[r²SCAN+rVV10] orthorhombic ordered Ga0.2Al0.8Sb in #44, self-trapped hole polaron (remark: no self-trapped carrier was found): E_ST = 0.00 eV